Computed values

| Crystal | Space group | System | Method | Remark | Result |
|---|---|---|---|---|---|
| rhombohedral Rh2AgSn4 | R-3m | (10-11) face, 10.9 Å thick film | r²SCAN | - | density of states within about 0.2 eV of the Fermi energy 0.611 states/eV per atom |
| tetragonal Sc4TiAl3 | P4/mmm | neutral titanium vacancy, 32 atoms/cell | MS-B86bl | - | density of states within about 0.4 eV of the Fermi energy 0.576 states/eV per atom; spin polarization near EF -0.12 %; net μ_spin per cell 9.471 μ_B; maximum spin magnetic moment on a single atom 1.571 μ_B |
| ZnInGaSnN4 | Pm | - | GGA-PBEsol | - | V/N 13.4 Å^3/atom |
| trigonal Ti6Pb2O | P-3m1 | (10-10) face, 15.4 Å thick film | LDA | doubtful: it includes the strain energy of another functional's geometry | E_surf 1.61 J/m² |
| triclinic ordered Si0.375Ge0.625O2 | P1 | - | r²SCAN | - | enthalpy of formation -2.23 eV per atom |
| hexagonal K6AsBi | P-6m2 | - | PET-OMat-S (machine-learned potential) | - | V/N 42.9 Å^3/atom |
| monoclinic NbW3Se5Te3 | Cm | neutral selenium vacancy (site 1 of 5), 24 atoms per supercell, pure elements as reference | r²SCAN+rVV10 | - | E_form 3.50 eV |
| monoclinic YAgSSe | P2_1 | - | optPBE-vdW | - | electron effective mass m* 0.34 mₑ |